{"compound": "F2NiS6", "space_group": "C2/m", "method": "r2SCAN+rVV10", "mean onsite force constant of the nickel atoms [N/m]": 304, "mean onsite force constant of the sulfur atoms [N/m]": 170, "mean onsite force constant of the fluorine atoms [N/m]": 125}
{"compound": "CaPdF6", "space_group": "P-31c", "method": "r2SCAN", "mean onsite force constant of the calcium atoms [N/m]": 130, "mean onsite force constant of the palladium atoms [N/m]": 804, "mean onsite force constant of the fluorine atoms [N/m]": 148}
{"compound": "gunningite (ZnSO4·H2O)", "method": "r2SCAN", "mean onsite force constant of the zinc atoms [N/m]": 141, "mean onsite force constant of the hydrogen atoms [N/m]": 248, "mean onsite force constant of the sulfur atoms [N/m]": 1235, "mean onsite force constant of the oxygen atoms [N/m]": 405}
{"compound": "Hf3ZrO8", "space_group": "I-42m", "method": "r2SCAN", "mean onsite force constant of the hafnium atoms [N/m]": 337, "mean onsite force constant of the zirconium atoms [N/m]": 332, "mean onsite force constant of the oxygen atoms [N/m]": 228}
{"compound": "C8H9F8N4NiSb", "space_group": "P4/nmm", "method": "r2SCAN+rVV10", "mean onsite force constant of the nickel atoms [N/m]": 204, "mean onsite force constant of the antimony atoms [N/m]": 821, "mean onsite force constant of the carbon atoms [N/m]": 833, "mean onsite force constant of the nitrogen atoms [N/m]": 655, "mean onsite force constant of the hydrogen atoms [N/m]": 221, "mean onsite force constant of the fluorine atoms [N/m]": 150}
{"compound": "As2GeK2", "space_group": "Ibam", "method": "r2SCAN+rVV10", "mean onsite force constant of the potassium atoms [N/m]": 27, "mean onsite force constant of the germanium atoms [N/m]": 178, "mean onsite force constant of the arsenic atoms [N/m]": 104}
{"compound": "Ag3VSe3S", "space_group": "R3m", "method": "r2SCAN+rVV10", "mean onsite force constant of the silver atoms [N/m]": 77, "mean onsite force constant of the vanadium atoms [N/m]": 250, "mean onsite force constant of the selenium atoms [N/m]": 134, "mean onsite force constant of the sulfur atoms [N/m]": 153}
{"compound": "MnH2CPO6", "space_group": "C2/m", "method": "r2SCAN+U", "mean onsite force constant of the manganese atoms [N/m]": 133, "mean onsite force constant of the hydrogen atoms [N/m]": 219, "mean onsite force constant of the carbon atoms [N/m]": 893, "mean onsite force constant of the phosphorus atoms [N/m]": 1047, "mean onsite force constant of the oxygen atoms [N/m]": 424}
{"compound": "Cl3Nd3O6U", "space_group": "P6_3/m", "method": "r2SCAN", "mean onsite force constant of the neodymium atoms [N/m]": 149, "mean onsite force constant of the uranium atoms [N/m]": 571, "mean onsite force constant of the oxygen atoms [N/m]": 169, "mean onsite force constant of the chlorine atoms [N/m]": 65}
{"compound": "Ta2Co2AlSb", "space_group": "I-42d", "method": "r2SCAN", "mean onsite force constant of the tantalum atoms [N/m]": 247, "mean onsite force constant of the cobalt atoms [N/m]": 229, "mean onsite force constant of the aluminum atoms [N/m]": 164, "mean onsite force constant of the antimony atoms [N/m]": 244}
{"compound": "pyroxene-type iron metagermanate", "method": "r2SCAN+U", "mean onsite force constant of the iron atoms [N/m]": 159, "mean onsite force constant of the germanium atoms [N/m]": 561, "mean onsite force constant of the oxygen atoms [N/m]": 252}
{"compound": "Ni5Y", "space_group": "P6/mmm", "method": "r2SCAN", "mean onsite force constant of the yttrium atoms [N/m]": 108, "mean onsite force constant of the nickel atoms [N/m]": 150}